DFT results

We ran DFT (r2SCAN) on O7 Ti2 Zn3 (Cmc2₁) and found that its shear modulus is 77 GPa and its Young's modulus is 200 GPa. When Cl6 Li1 Rb2 Sc1 (Fm3̄m) is calculated with r2SCAN+rVV10, the shear modulus is 17 GPa and the Young's modulus is 42 GPa. When Ca1 F6 Si1 (Fm3̄m) is calculated with DFT (r2SCAN), the shear modulus is 29 GPa and the Young's modulus is 77 GPa. When C1 Sc2 (R3̄m) is calculated with DFT (r2SCAN), the shear modulus is 49 GPa and the Young's modulus is 123 GPa. We ran DFT (r2SCAN) on Rh7 Sn1 (Fm3̄m) and found that its shear modulus is 128 GPa and its Young's modulus is 327 GPa. When Cu1 In1 S4 Si1 (I4̄) is calculated with r2SCAN+rVV10, the shear modulus is 24 GPa and the Young's modulus is 61 GPa. We ran r2SCAN+rVV10 on Bi13O20 (I23) and found that its shear modulus is 35 GPa and its Young's modulus is 88 GPa. When MoPd4 (R-3m) is calculated with r2SCAN+rVV10, the shear modulus is 57 GPa and the Young's modulus is 158 GPa. We ran DFT (r2SCAN) on half-Heusler NbRuSb and found that its shear modulus is 73 GPa and its Young's modulus is 194 GPa. When Au5 Pt1 (C2/m) is calculated with DFT (r2SCAN), the shear modulus is 24 GPa and the Young's modulus is 68 GPa. When Ge1 S1 Sc2 (I4₁/amd) is calculated with r2SCAN+rVV10, the shear modulus is 61 GPa and the Young's modulus is 149 GPa. We ran DFT (r2SCAN) on Bi2Nb3S6 (P63/mcm) and found that its shear modulus is 27 GPa and its Young's modulus is 73 GPa. We ran DFT (r2SCAN) on Ge2 Ru2 Tb1 (I4/mmm) and found that its shear modulus is 67 GPa and its Young's modulus is 175 GPa. We ran r2SCAN+rVV10 on H1 K1 S1 (P2₁/m) and found that its shear modulus is 8 GPa and its Young's modulus is 21 GPa. We ran r2SCAN+rVV10 on Ag1 K2 P1 (Cmcm) and found that its shear modulus is 14 GPa and its Young's modulus is 36 GPa. When O15 Pb5 Ti3 Zr2 (Cm) is calculated with DFT (r2SCAN), the shear modulus is 43 GPa and the Young's modulus is 111 GPa.